DFT results

mBEEF predicts that Al2YLaO6 (P4/mmm) has a V/N of 10.4 A^3/atom. PET-OMAD-S (machine-learned potential) gives Ga4In3AlAs6Sb2 (Pm) an E_form of -0.21 eV/atom. BLYP predicts that Mg4HgSe5 (R-3m) has a directionally averaged hole effective mass (harmonic mean) of 0.524 m₀. PBEsol gives Cu2CeSi2 (I4/mmm) a cell length a of 4.040 Å, a c-axis length of 9.731 Å, a calculated density of 6.763 g/cc and an average nearest-neighbor distance ⟨dNN⟩ of 2.511 Å. In the lab, it shows a = 4.1, c = 9.924 Å (ThCr2Si2 type, powder, 300 K, X-ray diffraction). DSH predicts that SiSeS (Pbcm) (Pbcm order with 33% unlike pairs) has a computed E_gap of 4.36 eV. PBEsol gives potassium tetratitanate (C2/m) a V/N of 13.2 A^3/atom. PET-OMat-S (machine-learned potential) predicts that TaY3O7 (Cmcm) (ε_biax = -3% in the (010) plane) has an E_strain of 24.65 meV atom⁻¹ and an average in-plane stress (tensile positive) of -10.18 GPa. MN15 predicts that MgNa2SnSe4 (I-4) has a computed direct band gap of 3.876 eV. PBEsol+DMFT predicts that MoNi9As2 (P4/mmm) has a computed E_gap of 0.00 eV. r2SCAN+rVV10 predicts that SnGe4 (R-3m) (remark: doubtful: it includes the strain energy of another functional's geometry) has an E_form of 0.08 eV/atom. r2SCAN+D3(BJ) predicts that C30H32N2O2 (P-1) (external pressure of 1 GPa) (remark: without LO-TO splitting) has a maximum zone-center phonon frequency (no LO-TO splitting) of 3211 cm-1. HSE06 predicts that Ag3Ga2InSeS5 (P1) has a computed direct band gap of 1.883 eV. r²SCAN predicts that Bi2CF2 (P-3m1) (constrained to the Y2CF2 lattice) has a Voigt–Reuss–Hill shear modulus of 45.44 GPa, a modulus of elasticity (Hill average) of 125.9 GPa, an elastic constant C11 of 220.7 GPa, an elastic constant C12 of 164.2 GPa, an elastic constant C13 of 153.4 GPa and an elastic constant C33 of 269.2 GPa. LDA gives RbSeO2F (P21/m) a computed E_gap of 3.25 eV. PET-OMAD-S (machine-learned potential) gives HgAuTi4C2 (P-6m2) an elastic constant C44 of 50.84 GPa, an isotropic Poisson ratio (VRH) of 0.298, an aggregate compressional wave velocity VP of 5.081 km s⁻¹, a transverse elastic wave velocity in the polycrystal of 2.723 km s⁻¹ and a Debye temperature (elastic) of 376.7 K. r²SCAN predicts that Pt4CoCuAl6 (I4/mmm) (+0.5% biaxial strain in the (001) plane) has an average DOS within approximately ±0.4 eV of the Fermi level of 0.340 states/eV per atom, an E_strain of 0.248 meV atom⁻¹ and an average in-plane stress (tensile positive) of 0.712 GPa.